DFT results

| Formula | Space group | System | Theory | Remark | Result | expt. |
|---|---|---|---|---|---|---|
| Ge3O8Zn2 | P4332 | - | r2SCAN meta-GGA | - | depth of the self-trapped hole's level 1.82 eV; hole self-trapping energy 0.67 eV | - |
| BeSO4 | R-3 | scheme: MBD-FI, parts: layers | HSE06+MBD-FI (on r²SCAN+rVV10's structures) | - | exfoliation energy in HSE06+MBD-FI 10.7 meV/Å² | - |
| Ce2Ta2C3 | R-3m | - | r2SCAN meta-GGA | - | volume 15 Å³/atom | - |
| AsCu3S4 | R3m | - | r2SCAN meta-GGA | the magnetic order is undecided | net magnetic moment 0.1 μB/atom | - |
| (010) PbCl2-type calcium difluoride surface | - | - | r²SCAN+rVV10 | - | surface energy 0.9 J/m2 | CaF2 (phase not stated): surface energy = 0.45 J/m² (78 K) |
| La12AuTa3O28 | P2/m | (001) surface | r2SCAN meta-GGA | may be polar | surface energy 1.2 J/m2 | - |
| Ag2Cs2STe | Pmma | - | HSE06+D3 | - | net magnetic moment 0.0 μB/atom | - |
| GeIn2Te6 | C2/c | - | r²SCAN+rVV10 | - | density 5.23 g/cm³; energy above competing phases 119 meV/atom; cohesive energy 2.86 eV/atom | - |
| Ca3MnN3 | R-3 | - | r2SCAN meta-GGA | - | bulk modulus 89 GPa | - |
| antifluorite dipotassium selenide | - | - | r2SCAN meta-GGA | - | computed band gap 2.5 eV | - |
| AgGeInS2Se2 | C2 | - | r2SCAN meta-GGA | - | volume 26 Å³/atom | - |
| Hg2Ni2O7 | Fd-3m | - | r2SCAN meta-GGA | - | bulk modulus 189 GPa | - |
| Be8S3Se7Zn2 | P2 | - | r²SCAN+rVV10 | - | electrons' least distance to the next band, among the states near their edge 0.30 eV; electron mass in the lightest direction 0.29 mₑ; electron mass in the heaviest direction 0.48 mₑ; distance from the electrons' edge to the other spin's 0.00 eV; electrons' distance to the next band at their edge 0.31 eV; holes' least distance to the next band, among the states near their edge 0.01 eV | - |
| KN3Zr2 | I4/mmm | - | GGA-PBEsol | - | net magnetic moment 0.0 μB/atom | - |
| Rb3MgAu10 | Cmmm | - | r2SCAN meta-GGA | - | density 10.85 g/cm³; energy above competing phases 103 meV/atom; cohesive energy 2.96 eV/atom; states at Fermi level 0.33 per eV per atom | - |
| calcium metatantalate | Pbcn | - | derived from the study of a defect (r²SCAN, against HSE06's band edges), and from the study of self-trapping (r²SCAN, with the carrier's self-interaction removed) | - | cost of replacing a hole by a proton -1.78 eV | - |
| Ga8PbSe20Zn6 | I-4 | - | r²SCAN+rVV10 | - | volume 24 Å³/atom | - |
| (112) Cu6GaGe surface | P4/mmm | - | RPBE | - | adsorption energy of H by RPBE -0.17 eV; adsorption energy of S by RPBE -0.93 eV; adsorption energy of H less that of S by RPBE 0.76 eV | - |
| NiO | Fm-3m | - | r2SCAN meta-GGA | - | net magnetic moment 0.0 μB/atom | - |
| Ca6GeAsN2 | P42/mnm | - | r2SCAN meta-GGA | - | net magnetic moment 0.0 μB/atom | - |
| B3FN2O | P21 | - | r²SCAN+rVV10 | - | density 2.22 g/cm³; energy above competing phases 27 meV/atom; cohesive energy 6.58 eV/atom | - |
| In3Ni2Sr3 | C2/m | interstitial hydrogen atom | r2SCAN meta-GGA | - | binding energy of one added H atom 0.45 eV; volume that one added H atom takes up 2.4 Å³; change of the cell's net moment with one H atom added 0.00 μB | - |
| GeLa2O2Zn | P63/mmc | - | r2SCAN meta-GGA | - | mean surface energy of the equilibrium shape 1.01 J/m²; share of the equilibrium shape on its main form of face 35 %; flatness of the equilibrium shape 1.04; elongation of the equilibrium shape 1; sphericity of the equilibrium shape 0.95; formation energy of a 5 nm particle -2.206 eV per atom | - |
| (10-10) FeN3Ta2 surface | P63/mmc | - | r2SCAN meta-GGA | - | surface energy 2.3 J/m2 | - |